DFT results

CO adsorbed on Co/Si-terminated CoSi(100) precovered with 3.8 CO per nm² (A = 1.56 nm²) was studied in optB88-vdW//rev-vdW-DF2 (remark: the same calculation in rev-vdW-DF2 missed its lab check on clean surfaces), where its chemisorption or physisorption energy (negative if bound) equals -2.05 eV.
(CH₃)₃CN* dissociation into CH₃C(CH₃)N* + CH₃* on the nitrogen-terminated (101̄1) surface of ε-TaN was studied in harmonic transition-state theory on optB88-vdW//rev-vdW-DF2 (remark: the same calculation in rev-vdW-DF2 missed its lab check on barriers), where its log10(k_f/s⁻¹) at 200 °C equals 1.6, its log10(k_f/s⁻¹) at 300 °C equals 3.6, its log10(k_f/s⁻¹) at 400 °C equals 5.0 and its log10 of the reverse reaction rate per site in s⁻¹ at unit coverages and 300 °C equals 0.2.
adsorbed MoOCl₄ + adsorbed H → adsorbed MoOCl₃ + adsorbed HCl on Si-terminated Mo₅Si₃(110) was studied in r²SCAN+rVV10//rev-vdW-DF2 (remark: the same calculation in rev-vdW-DF2 missed its lab check), where its activation barrier with respect to the separately adsorbed reactants equals 2.22 eV.
Within r²SCAN ΔSCF on HSE06+D3(BJ) geometries, an O atom (bonded to 1 H at 1.01 Å and 3 Hf at 2.23 to 2.28 Å; bonded to the added H; 3.7 Å into the amorphous HfO2 from the interface) at interstitial H (charge +1; 3.7 Å into the amorphous HfO2 from the interface) in a stack of a-HfO₂-coated MoS₂ monolayer (remark: atoms' shifts narrowly missed their lab check; one small model of the interface) is found to have an O 1s binding energy shift with respect to the same atom without the defect of 1.76 eV.